Computed values

| compound | symmetry | system | functional | remark | result |
|---|---|---|---|---|---|
| YNiO3 | Pnma | - | r2SCAN | - | formation energy -2.5 eV/atom |
| Ge4Pd4Pr3 | Immm | (114) face | r2SCAN | perhaps lowered by a distortion | surface energy 1.1 J/m2 |